Simulation summary

Compound; System; Method; Remark; Position of the +2/+1 charge transition level relative to the valence-band maximum of 4H-SiC [eV]; Position of the +1/-1 charge transition level relative to the valence-band maximum of 4H-SiC [eV]
V_Si near the interface of SiO2 on the polar faces of 4H-SiC; 3.2 Å into the 4H-SiC from interface 1, the Si face, (0001), of 4H-SiC against SiO2; HISS; "one site in one model; the defect moves or rebonds away from this site; the same calculation in HSE06 missed its lab check"; 1.32; 2.01